Calculated properties

ordered CuSe$_{1.5}$S$_{0.5}$ (Pm) | r²SCAN | volume per atom: 18.8 A^3/atom